First-principles data

Task: estimate the HSE06 result for diffusion of the N_O-v_O complex in C-type Y2O3 (path: the lowest for long-range travel, charge +1) (remark: a rival form or path lies close; not checked against measurements).
Answer: migration volume (positive if pressure raises the barrier) 4.8 Å³, slope of the migration barrier with tensile biaxial strain in the (001) plane (minimum over orientations) -137 meV/%, slope of the migration barrier with tensile biaxial strain in the (001) plane (maximum over orientations) 2 meV/%, slope of the migration barrier with tensile strain under uniaxial stress along [110] (minimum over orientations) -81 meV/% and slope of the migration barrier with tensile strain under uniaxial stress along [110] (maximum over orientations) 9 meV/%